Computed values

| crystal | symmetry | system | functional | remark | result |
|---|---|---|---|---|---|
| Bi2La2PSbY2 | P2/m, monoclinic | - | DFT (PBEsol) | without LO-TO splitting | highest Γ-point phonon frequency 225 1/cm |
| IrPt3 | Pmmm, orthorhombic | - | OFR2 | - | heat of formation 0.06 eV per atom |
| Br6CaSn2 | R-3m, rhombohedral | - | DFT (r2SCAN) | doubtful: it includes the strain energy of another functional's geometry | heat of formation -1.42 eV per atom |
| K2PtSe2 | Cmc2_1, orthorhombic | at the lattice parameters of K2PtS2 | DFT (PBEsol) | without LO-TO splitting | highest Γ-point phonon frequency 246 1/cm |
| Cr2O6Pb | P-31m, trigonal | - | HSE12s | - | net spin moment 0.25 μB/atom |
| Mg2Rh | I4/mcm, tetragonal | - | TPSS | - | D(E) averaged from about 0.2 eV below to about 0.2 eV above E_F 0.367 states/eV per atom |
| Cs2Sn2Cl5I | Amm2 | +2% biaxial strain in the (001) plane | DFT (r2SCAN) | - | lowest zone-center optical phonon frequency (negative if imaginary) -109.5 1/cm |
| Sr2AgZn | Amm2 | - | DFT (PBEsol) | - | electron-phonon resistivity at 300 K 19.0 uOhm cm |
| PbAgO2 | P4/mmm | - | DFT (PBEsol) | - | calculated density 9.672 g/cm3; avg. NN distance r_NN 2.249 angstrom; lattice constant a 4.200 angstrom; cell parameter along the c axis 3.378 angstrom; mean bond length between the Pb site and its 8 nearest neighbours 2.695 angstrom |
| Fr2AgGaF6 | Fm-3m | -0.75% biaxial strain in the (111) plane | hybrid DFT (HSE06) | without LO-TO splitting | highest Γ-point phonon frequency 501 1/cm |
| Al3PtTiW | Amm2, orthorhombic | -3% uniaxial deformation along [010] | DFT (r2SCAN) | - | lowest zone-center optical phonon frequency (negative if imaginary) 107.3 1/cm |
| Ag2MgSn | P4/mmm, tetragonal | - | DFT-LDA | - | heat of formation -0.15 eV per atom |
| Na2P2PdPtS8 | Fmmm, orthorhombic | - | DFT (PBEsol) | doubtful | mean electronic dielectric constant ε_∞ 5.780; n_avg (long-wavelength limit, mean over directions) 2.404 |
| BeS4Zn3 | P-4m2, tetragonal | - | DFT (r2SCAN) | - | reciprocal of the direction-averaged inverse hole effective mass 0.448 m_e |
| Ge3Si4Sn | R3m, rhombohedral | - | DFT-LDA | - | volume per atom 22.4 Å^3/atom |
| wurtzite GaN | P63mc | +2.4% uniaxial strain along [1-100] | DFT (r2SCAN) | - | average strain perpendicular to the loading direction -0.575 % |
| AlFe2Ge | P4/mmm, tetragonal | - | DFT (PBEsol) | - | D(E) averaged from about 0.4 eV below to about 0.4 eV above E_F 0.881 states/eV per atom; spin polarization near the Fermi level -9.29 %; highest Gamma-point phonon wavenumber of the calculated cell 404.7 1/cm; highest spin moment of any atom 0.090 μ_B; excess enthalpy over a mechanical mixture of Pm-3m FeAl and Pm-3m FeGe -61.73 meV per atom |
| AlCu2InSe4 | I-4, tetragonal | under biaxial strain of +1.5% in the (001) plane | DFT-LDA | without LO-TO splitting | highest Γ-point phonon frequency 342 1/cm |
| AgCl6Ta | R-3, rhombohedral | - | hybrid DFT (HSE06) | without LO-TO splitting | highest Γ-point phonon frequency 380 1/cm |
| P2S3 | P2_1/c, monoclinic | at the lattice parameters of As2S3 | HSE06+D3(BJ) | - | theoretical bandgap energy 3.04 eV |
| Ag2AuF6Na3 | C2/m, monoclinic | - | DFT (r2SCAN) | without LO-TO splitting | highest Γ-point phonon frequency 516 1/cm |
| SrCa3Mg6Ga2 | R3m | - | DFT (PBEsol) | without LO-TO splitting | highest Γ-point phonon frequency 303 1/cm |
| Al2CuTi | R3m, rhombohedral | - | DFT (r2SCAN) | - | phonon-limited in-plane resistivity ρ_ab at room temperature 15.36 uOhm cm; ρ_c (phonon-limited, 300 K) 87.95 uOhm cm; λ_ep 0.281; electron mean free path at room temperature 9.281 nm |
| FeRh10Ru | C2/m, monoclinic | - | vdW-DF2 | not the ground state | net spin moment 0.30 μB/atom |